Task: estimate the r2SCAN result for Hg3Ni2Ti (Fd-3m).
Answer: modulus of rigidity 27 GPa and Young's modulus 75 GPa

Q: What does r2SCAN+rVV10 give for the ordered Bi2Te1.5Se1.5 (11-20) surface (R3m)?
A: The surface energy per unit area is 0.6 J m⁻².

Q: What does r2SCAN give for AsGe (C2/c)?
A: The ΔHf is -0.1 eV per atom.

Task: estimate the a hydrogen-like model (on r2SCAN's band mass) result for a vacant S site in CdCu2Ge3S8 (R-3m) (remark: a hydrogen-like estimate).
Answer: depth of the deepest anion vacancy level from the nearest band edge (HSE06) 0.04 eV and EC − ED (HSE06) 0.01 eV

Task: estimate the r2SCAN result for SrZr3N4 (R-3m).
Answer: modulus of rigidity 141 GPa and Young's modulus 344 GPa

Task: estimate the r2SCAN+rVV10 result for Ta2CSeS (P63mc).
Answer: modulus of rigidity 49 GPa and Young's modulus 122 GPa

Q: What does r2SCAN give for Cu at infinite dilution in BNZr4 (C2/m)?
A: The copper heat of solution is 0.20 eV, the enthalpy of solution of Cu at saturation is 0.79 eV, the volume change per Cu solute atom is 8.4 Å³ and the solution enthalpy difference (at saturation minus from the element) is 0.60 eV.

Task: estimate the r2SCAN result for CaBe2Al2N4 (P4/m).
Answer: magnetic moment 0.0 Bohr magnetons per atom

Task: estimate the r2SCAN result for the RuTeTi (110) surface (F-43m) (remark: on (110), with the saddle 0.14 eV below the gas).
Answer: dissociative adsorption barrier of gas-phase H2 (r2SCAN) 0 eV

Task: estimate the r2SCAN result for the (0001) surface of Tl3Sc5O12 (R3).
Answer: surface energy per unit area 0.9 J m⁻²

Q: What does HSE06 give for AsNThZn (R-3m)?
A: The theoretical band gap is 0.9 eV.

Task: estimate the G0W0@r2SCAN result for TlV3O8 (P21/m).
Answer: bandgap calculated with G0W0 3.21 eV

Task: estimate the r2SCAN result for the Al2DyLaO6 (010) surface (Pmn2_1) (remark: 4f levels left out).
Answer: ionization energy 6.0 eV

Q: What does r2SCAN give for Os35Cu (P-6m2) (no spin)?
A: The atomic volume is 14 Å3/atom.

Q: What does r2SCAN give for the (010) surface of Li4Sc3Zr7Ir8Cu3Sn6Sb4 (Cm)?
A: The surface energy per unit area is 1.6 J m⁻².

Q: What does r2SCAN give for Pd4TiZn3 (P2_1)?
A: The magnetic moment is 0.0 Bohr magnetons per atom.